Calculated properties

formula; system; functional; remark; result
chlorinated monoclinic HfO₂(-111) surface with 2.3 terminal and 6.9 bridging Cl atoms per nm²; reaction Cl* + Hf(MeCp)2Me(OMe) → Me* + Hf(MeCp)2Cl(OMe) (Hf(MeCp)2Me(OMe) = methoxo(methyl)bis(methylcyclopentadienyl)hafnium), surface cell area 1.31 nm²; HSE06-D3(BJ)//r²SCAN+rVV10; "r2SCAN+rVV10 missed its lab check on barriers; includes the strain of a crowded layer"; "activation barrier (from the adsorbed state) 1.66 eV; transition-state energy (relative to the separated reactants) 0.70 eV"
clean Ru(0001); "dicobalt hexacarbonyl tert-butylacetylene adsorbed on a full inhibitor layer of aniline (bound by aniline → C6H6N* + ½ H2; 1.9 per nm²), less one molecule per cell,, surface cell area 1.57 nm²"; transition-state theory on r²SCAN+rVV10; "not checked against measurements; with estimated vibrations"; "Arrhenius activation energy of molecular desorption (250 °C) 7.75 eV; log10 of the prefactor of molecular desorption in s⁻¹ (250 °C) 22.6; log10 of the rate constant of molecular desorption in s⁻¹ (150 °C) -69.7; log10 of the rate constant of molecular desorption in s⁻¹ (250 °C) -52.0; log10 of the rate constant of molecular desorption in s⁻¹ (350 °C) -40.0"
amorphous SiO₂ film surface with an areal OH density of 4.1/nm²; "dicarbonyl(methylcyclopentadienyl)(nitrosyl)molybdenum adsorbed on a full inhibitor layer of (dimethylamino)trimethylsilane (bound by SiMe3(NMe2) + H* → SiC3H9* + C2H7N; 2.8 per nm²), less one molecule per cell,, surface cell area 1.45 nm²"; optB88-vdW//r²SCAN+rVV10; "not checked against measurements; one patch of a glass that a learned potential made; the slab has a lower form"; molecular adsorption energy (negative if bound) -0.95 eV
bare TiN(100); "reaction RuO4 → RuO3* + O* at a full inhibitor layer of acetic acid (bound by AcOH → C2H3O2* + ½ H2; 5.6 per nm²), less one molecule per cell,, 1.78 nm² cell"; optB88-vdW//r²SCAN+rVV10; "not checked against measurements; its electronic state is in doubt"; reaction energy (from the separated reactants to the adsorbed products) -4.12 eV